DFT results

Calculations on rock-salt MgO with 4 Be for Mg in 16 formula units (one quasi-random cell, (111) film clamped to the lattice of VN, space group P1, pseudocubic axes a ≤ b ≤ c) with PBEsol on r2SCAN+rVV10 geometries (remark: not checked against measurements; for one orientation of the dopants) yield a ⟨Z*_aa⟩ of Be of 1.90 e, an average Born effective charge of Be along the b axis of 1.90 e, an average Born effective charge of Be along the c axis of 1.82 e, a ⟨Z*_aa⟩ of Mg of 1.97 e, an average Born effective charge of Mg along the b axis of 1.96 e and an average Born effective charge of Mg along the c axis of 1.98 e.